First-principles data

AsIn2N in R3m, neutral In monovacancy (3-fold site), 52-atom cell, from the pure elements; PBE (remark: doubtful: it includes the strain energy of another functional's geometry); E_f 1.71 eV
Al8BC5 in R-3m, neutral C monovacancy (site 3 of 3), 42-atom cell, from the pure elements; PBEsol; E_f 1.79 eV
As5Ga6P in P3m1, neutral As monovacancy (site 2 of 5), 36-atom cell, from the pure elements; LDA (remark: doubtful: it includes the strain energy of another functional's geometry); E_f 3.33 eV
GeO8SiSn2 in Cmmm, neutral Sn monovacancy, 24-atom cell, from the pure elements; MACE-MPA-0+D3(BJ) (machine-learned potential); E_f 9.77 eV
MoSi6W2 in C2/m, neutral Si monovacancy (next to 5 Si and 5 W), 27-atom cell, from the pure elements; PBEsol; E_f 3.08 eV
LaLuO8Ta2 in C2, neutral La-on-Ta antisite defect (site 1 of 2), 24-atom cell, from the pure elements; PET-OMat-S (machine-learned potential); E_f 4.38 eV
AlInO3 in R3c, neutral interstitial H, 40-atom cell, from the pure elements; MACE-MPA-0+D3(BJ) (machine-learned potential); E_f 0.93 eV
ordered Sn0.1Si0.9 in Cm, neutral Sn-on-Si antisite defect (site 1 of 9), 30-atom cell, Si-rich; MACE-MPA-0 (machine-learned potential); E_f -0.25 eV